DFT results

1. Ru in P63/mmc, free-standing 0.7 nm thick (10-10) film, 6 atomic layers, both faces Ru-terminated and cut 0.78 Å above the next layer, with 8.7 H atoms/nm² adsorbed in an ordered layer on the top face: PBEsol on rescaled r2SCAN geometries (remark: not checked against measurements) adsorption energy per H atom (against ½ H2, negative if bound, without zero-point energy) -0.80 eV
2. CoSi2 in Fm-3m, self-supporting film (orientation (100), thickness 1.24 nm), ordered array of 7.1 hydrogen adatoms per nm² on the upper face of 9 atomic layers ending in silicon on both sides: DFT-r2SCAN (remark: not checked against measurements) adsorption energy per H atom (against ½ H2, negative if bound, without zero-point energy) -0.67 eV
3. AlIr in Pm-3m, self-supporting film (orientation (110), thickness 0.64 nm), 3-atomic-layer slab, ordered H adsorption on the top side at a coverage of 7.9 × 10¹⁴ atoms/cm²: DFT-r2SCAN (remark: not checked against measurements) adsorption energy per H atom (against ½ H2, negative if bound, without zero-point energy) -0.67 eV
4. AlNi in Pm-3m, self-supporting film (orientation (110), thickness 0.61 nm), 3-atomic-layer slab, ordered H adsorption on the top side at a coverage of 8.6 × 10¹⁴ atoms/cm²: DFT-r2SCAN (remark: not checked against measurements) adsorption energy per H atom (against ½ H2, negative if bound, without zero-point energy) -0.36 eV